Simulation summary

B3LYP-D4/C-PCM run on the second transition state in the aqueous cleavage of the Si-N bond of SiH3-NHSiH3 (a cluster model of hydrogen-rich nitride or polysilazane) by water, 3 further explicit waters, in pure water, associative path; at this point: Si-O forms finished: Si(central)–N(leaving) bond length = 1.919 angstrom, magnitude of the imaginary vibrational frequency = 90 cm⁻¹, incipient Si–O bond length = 2.910 angstrom, angle of the bond being formed to the leaving-group bond = 176 deg
r²SCAN-D4//ωB97X-D3(BJ) run on the gas-phase ion-pair formation e⁻ + HfF(OH)3 → HfF(OH)2⁺ + OH⁻ + e⁻ (remark: not checked against measurements) finished: thermochemical threshold Eth(0 K) = 10.88 eV
HISS run on H-decorated O vacancy near the interface of amorphous HfO2 on amorphous InGa3Zn2O8, 0.7 Å into the amorphous InGa3Zn2O8 from interface 2 (remark: one site in one model; not checked against measurements) finished: energy gain on capture of a free H atom (positive if bound) without change of the charge state +1 = 3.38 eV
HISS run on O-site Cl dopant in low-density a-InGaZnO4 (5.24 g/cc), at an O site originally bonded to Ga at 1.86 Å, Ga at 1.90 Å, Zn at 2.03 Å, Zn at 2.27 Å, Fermi level at the conduction band minimum, against ½Cl2 and ½O2 (remark: a learned potential made the glass; not checked against measurements; one site in one model; the ion has left its site, so it's more like an interstitial near a neutral vacancy; a lower form of another sort isn't counted) finished: formation energy in charge state -1 = 2.46 eV
DFT-r2SCAN run on monoclinic Ga2O3, substitutional N on the O site paired with the H interstitial, in its lowest form at each charge (remark: the pair may not be bound; the supercell may bias an open shell's anisotropy; not checked against measurements) finished: lowest principal elastic dipole moment at charge +3 and EF = Ev (positive sign: defect expands the lattice) = -1.7 eV, middle eigenvalue of the elastic dipole tensor, charge state +3, EF at the valence band maximum (positive for lattice expansion) = 13.1 eV, largest elastic dipole eigenvalue at charge +3, Fermi energy at the valence-band maximum (positive if the lattice expands) = 16.5 eV
r²SCAN+rVV10 run on interstitial F at the coincidence interface of Al3Sc(111) with two sheets of graphene, most stable site, one solute atom per 0.87 nm², matched at 3:16 surface cells, rotated by 30°, graphene strained by 1.8% and 1.8% (remark: an idealized interface, with no sites tried inside the graphene) finished: solute-to-nearest-Al distance for the F solute = 1.80 angstrom, solute-to-nearest-Sc distance for the F solute = 2.09 angstrom, net Bader charge of the F solute = -0.94 e, Voronoi cell volume of the F solute = 16.1 Å^3
ωB97M-V//ωB97X-D3(BJ) run on gaseous GaMe2(NiPr2), name: (diisopropylamido)dimethylgallium (remark: the ion is at best metastable) finished: contribution of gallium 4p atomic orbitals to the molecular orbital holding the excess electron in the relaxed anion = 45 %, contribution of gallium 4s atomic orbitals to the molecular orbital holding the excess electron in the relaxed anion = 16 %, contribution of carbon 2p atomic orbitals to the molecular orbital holding the excess electron in the relaxed anion = 8 %, contribution of nitrogen 2p atomic orbitals to the molecular orbital holding the excess electron in the relaxed anion = 8 %, contribution of hydrogen 1s atomic orbitals to the molecular orbital holding the excess electron in the relaxed anion = 6 %, contribution of carbon 2s atomic orbitals to the molecular orbital holding the excess electron in the relaxed anion = 4 %
scalar-relativistic LDA run on an isolated pair of neutral Ne and In atoms, lowest electronic state found, head-on collision, by centre-of-mass energy (remark: not checked against measurements) finished: minimum approach distance at an energy of 1 eV = 2.001 angstrom, minimum approach distance at an energy of 3 eV = 1.745 angstrom, minimum approach distance at an energy of 10 eV = 1.467 angstrom, minimum approach distance at an energy of 30 eV = 1.227 angstrom, minimum approach distance at an energy of 100 eV = 0.966 angstrom, minimum approach distance at an energy of 300 eV = 0.717 angstrom
DFT-r2SCAN run on N_O defect in a-In-Ga-Zn-O with a cation ratio of In:Ga:Zn = 3:1:2, mean over sites (remark: a learned potential made the glass; not checked against measurements, and a related check on crystals missed) finished: trap level Et − Ev (−1/+1) = 0.69 eV
transition-state theory on r²SCAN+rVV10 run on Si0.5Ge0.5(100)-(2×1), with one H on each dimer atom, reaction Ge-H* + SiH4 → Ge-SiH3* + H2, 1.22 nm² cell, gas at 10 Pa (remark: not checked against measurements; one random arrangement of the alloy) finished: base-10 logarithm of the Arrhenius A factor for release of the gaseous product from the surface, in s⁻¹, at 250 °C = 12.0, log10[k_des(product) (s⁻¹)] at 250 °C = 12.7
DFT-HSE06 run on GeSi3 in P-4m2, interstitial Ni, an ordered alloy (remark: this charge state isn't settled) finished: minimum Ni–Si interatomic distance in charge state +1 = 2.28 angstrom
ωB97M-V//ωB97X-D3(BJ) run on removal of NH3 from gaseous HfCl4(NH3) to leave HfCl4 (remark: not checked against measurements) finished: 0 K bond dissociation energy = 0.98 eV
DFT-r2SCAN run on a-InGaZnO (In:Ga:Zn = 2:1:3), In atom (bonded to 6 O; 3.89 Å from the defect) at an O vacancy holding two H (charge 0; as two H on metals; the missing O was bonded to 1 In, 1 Ga and 2 Zn; nearest metals Ga at 1.9 Å, Zn at 2.1 Å, Zn at 2.1 Å, In at 2.4 Å and Zn at 3.3 Å) (remark: not checked against measurements; a learned potential made the glass; with the core hole its sign may differ) finished: In 1s binding energy shift in the initial-state approximation, relative to the In mean in the pristine film = -0.10 eV, In 1s BE shift (initial state only, same atom, defective minus pristine) = -0.12 eV
ωB97M-V/C-PCM//B3LYP-D4 run on Si–H bond-breaking reaction of Si(OSiH3)2(SiH3)–H, a cluster model for native SiO_x on Si, with OH⁻(aq), 3 further explicit waters, etchant at 1 mol/L, associative path (remark: this method missed its lab check) finished: effective activation Gibbs energy at 25 °C (maximum rise above the lowest preceding minimum, reactants included) = 42.7 kJ mol⁻¹, log10(k_Eyring/s⁻¹) per bond at 25 °C with 1 mol/L etchant = 5.3
HSE06 band edges on the r²SCAN+rVV10 line-up run on wurtzite AlN(0001) film sandwiched between Ti-terminated TiN(111) electrodes under short-circuit conditions, 12 cation planes thick, rock-salt TiN strained to fit the film, abrupt single-domain model (remark: this method missed its lab check; sensitive to spin) finished: Φn (P pointing away from the interface) = 2.21 eV, conduction-band offset from the electrode Fermi level (P toward the interface) = 2.58 eV, hole barrier Φh at the interface with negative bound polarization charge = 3.47 eV, Φp (P pointing toward the interface) = 3.09 eV
r²SCAN+rVV10 run on amorphous SiO2 with 4.1 OH/nm², reaction O-H* + Ru(tmm)(CO)3 → O-Ru(CO)3(tmm·H)* (Ru(tmm)(CO)3 = tricarbonyl(trimethylenemethane)ruthenium) at a full inhibitor layer of 1,2,4-triazole (bound by triazole + OH* → C2H2N3* + H2O; 3.4 per nm²), less one molecule per cell,, 1.45 nm² cell (remark: one patch of a glass that a learned potential made; the slab has a lower form) finished: reacting H-C distance at the transition state = 1.23 angstrom, reacting Ru-O distance at the transition state = 3.09 angstrom, reacting O-H distance at the transition state = 1.50 angstrom, reacting Ru-C distance at the transition state = 2.54 angstrom
RPBE//rev-vdW-DF2 run on an adlayer of CO on Rh(111), 1.01 nm² cell finished: average chemisorption or physisorption energy per adsorbate at 1.0 per nm², negative if bound = -1.58 eV, average chemisorption or physisorption energy per adsorbate at 4.0 per nm², negative if bound = -1.54 eV, average chemisorption or physisorption energy per adsorbate at 6.0 per nm², negative if bound = -1.49 eV, average chemisorption or physisorption energy per adsorbate at 7.9 per nm², negative if bound = -1.46 eV, average chemisorption or physisorption energy per adsorbate at 9.9 per nm², negative if bound = -1.35 eV, average chemisorption or physisorption energy per adsorbate at 11.9 per nm², negative if bound = -1.25 eV
r²SCAN on HSE06 geometries run on 4H-SiC in P63mc, interstitial N, 4H polytype, charge 0, spin 1/2, about Cs symmetry, nucleus: N with 1 C at 1.37 Å and 2 Si at 1.69 to 1.71 Å, part of the defect, 1.37 Å from the atom with the most spin finished: ¹⁴N quadrupole coupling constant e²qQ/h = -3.34 MHz, atomic spin population (Voronoi partitioning) = 0.070 electrons
transition-state theory on optB88-vdW//r²SCAN+rVV10 run on amorphous WO3 with 4.1 OH per nm² (a model of tungsten's native oxide), reaction [C4H9O3P]H* + MoCl5 → [C4H9O3P]MoCl4* + HCl at a full inhibitor layer of butylphosphonic acid (bound by BuPO3H2 + OH* → PC4H10O3* + H2O; 1.4 per nm²), less one molecule per cell,, 1.46 nm² cell, gas at 10 Pa (remark: not checked against measurements; from a constrained structure, not a true saddle; one patch of a glass that a learned potential made; the true top may be higher; with estimated vibrations) finished: Arrhenius activation energy of the reaction from the adsorbed state at 400 °C = 0.61 eV, log10 of the rate constant from the adsorbed state in s⁻¹ at 400 °C = 8.6, log10 of the reaction probability at 400 °C = -1.7
DFT-PBEsol run on (0001)-oriented β-Si3N4 with 6.0 NH2 and 6.0 NH surface species per nm², band of the N-H stretch of weakly hydrogen-bonded NH bonded to two Si (one mode per cell) at the reacting site before the step N-H* + SiMe3Cl → N-SiMe2Cl* + CH4, 1.5 nm² cell (remark: such values missed their lab check in r2SCAN+rVV10) finished: harmonic vibrational wavenumber ν̃ = 3162 cm⁻¹
rev-vdW-DF2//r²SCAN+rVV10 run on amorphous HfO2 with 6.7 OH/nm², reaction O-H* + Ru(EtCp)(NC4H4) → O-Ru(NC4H4)* + EtCpH (Ru(EtCp)(NC4H4) = (ethylcyclopentadienyl)(pyrrolyl)ruthenium), 1.19 nm² cell (remark: r2SCAN+rVV10 missed its lab check on barriers; one patch of a glass that a learned potential made) finished: activation barrier from the adsorbed state = 2.27 eV, transition-state energy referenced to the reactants at infinite separation = 0.66 eV
rev-vdW-DF2//r²SCAN+rVV10 run on Si(001)-(2×1)-H surface with SB steps (unrebonded), reaction PH3(g) + H* → PH2* + H2(g) (exchange with a surface group; the two bonds swap partners) at a surface Si atom at a step's edge, 4.73 nm² cell (remark: not checked against measurements) finished: reactant adsorption energy (negative if bound) = -0.22 eV, energy of the separated products relative to the separated reactants = -0.12 eV, reaction energy from separated reactants to adsorbed products, before desorption = -0.15 eV, desorption energy of the gaseous product = 0.03 eV
optB88-vdW//rev-vdW-DF2 run on surface-bound SiI3CH2CHCH2 on IrSi (011) in the b < a < c axis setting, Si-terminated (remark: the same calculation in rev-vdW-DF2 missed its lab check) finished: adsorption energy, with more negative values meaning stronger binding = -1.49 eV, ΔE_form (ref. CH4(g), SiH4(g), HI(g), H2(g)) = -0.78 eV
LC-ωPBE run on N dangling bond (backed by two Si) near the interface of Si3N4 on Si(001), 3.3 Å into the amorphous Si3N4 from interface 1, total charge 0, reaction: N• + H2 → N-H + H (remark: one path at one site in one model; the bonds that change differ from those named; an end point may not be fully relaxed; more than one step, with one saddle converged; not checked against measurements) finished: TS energy referenced to the separated reactants, neutral dangling bond and gas-phase H2 = 0.63 eV
binary-encounter-Bethe (BEB) theory on Hartree-Fock orbitals with an ωB97M-V threshold run on gaseous SiF(NH2)2, name: diamidofluorosilicon (remark: not checked against measurements) finished: total electron impact ionisation cross-section at 50 eV = 7.79 Å², total electron impact ionisation cross-section at 70 eV = 8.49 Å², total electron impact ionisation cross-section at 100 eV = 8.49 Å², total electron impact ionisation cross-section at 200 eV = 7.02 Å², total electron impact ionisation cross-section at 500 eV = 4.26 Å², total electron impact ionisation cross-section at 1000 eV = 2.62 Å²
optB88-vdW//rev-vdW-DF2 run on SiClF2 adsorbed on Si-terminated t-WSi2(112) (remark: the same calculation in rev-vdW-DF2 missed its lab check) finished: ΔE_form (ref. HF(g), SiH4(g), HCl(g), H2(g)) = -4.44 eV
CCSD(T)//ωB97X-D3(BJ) run on gas-phase dissociative ionization e⁻ + AlMeI2 → AlI2 + CH3⁺ + 2 e⁻ (remark: not checked against measurements) finished: thermochemical threshold Eth(0 K) = 13.22 eV
B2GP-PLYP-D3(BJ)//ωB97X-D3(BJ) run on gas-phase dissociative ionization e⁻ + SiH2(thf) → SiH(thf) + H⁺ + 2 e⁻, thf: tetrahydrofuran (remark: not checked against measurements) finished: thermochemical threshold Eth(0 K) = 16.80 eV
r²SCAN-D4/SMD//B3LYP-D4 run on the aqueous cleavage of the Si-H bond of SiF3-H by water, 3 further explicit waters, in pure water, associative path (remark: this method missed its lab check) finished: Gibbs free energy of the reactant complex relative to the separated reactants at 25 °C = 22.7 kJ mol⁻¹, relative free energy ΔG of the adduct IM1 at 25 °C (separated reactants taken as zero) = 1.2 kJ mol⁻¹, Gibbs free energy of the second intermediate (adduct) relative to the separated reactants at 25 °C = 2.1 kJ mol⁻¹, Gibbs energy of the third transition state relative to the separated reactants (Si-H breaks and 2 H transfers, 25 °C) = 40.9 kJ/mol, ΔG(separated reactants → product complex) at 25 °C = -81.8 kJ mol⁻¹
ωB97M-V//ωB97X-D3(BJ) run on gas-phase dissociation Mo(NtBu)2(NMe2) → Mo(NtBu)2 + NMe2 (remark: not checked against measurements; a ground state's spin is unsure) finished: 0 K bond dissociation energy = 3.62 eV
r²SCAN + Boltzmann transport with a constant relaxation time run on Bi4La3Pt3 in #220, r2SCAN structure (remark: this method missed its lab check on Hall coefficients for a constant mean free path; without dispersion, so weakly bound layers or chains may lie too far apart) finished: ordinary Hall coefficient R0 in the weak-field limit at 295 K (negative for electron-like carriers) = -19.8 ×10⁻¹⁰ m³/C
PBEsol on r²SCAN+rVV10 geometries run on substitutional Ta atom occupying the Li site at the (11-20) wall between 180° domains in R3c LiNbO3, the Y wall, charge +4, defect at (0.25, 0.25, 0.25) of the non-polar parent's rhombohedral cell, one defect per 82 Å² of wall (remark: not checked against measurements; a well on the path isn't counted; uncorrected for its images' field, which can attract the wall) finished: ΔE‡ of the domain-wall step through the defect, easier direction = 1.227 eV, energy barrier for the domain wall to step through the defect in the harder direction = 1.236 eV, overall activation energy for the domain wall to cross the defect, easier direction = 1.288 eV, Ea for domain-wall motion past the defect (overall, hard direction) = 1.349 eV